HSEsol run on BaMgO2 (I-42d) finished: magnetization M = 0.00 μB/atom
HSE06 run on MgZnS2 (I-42d) finished: magnetization M = 0.00 μB/atom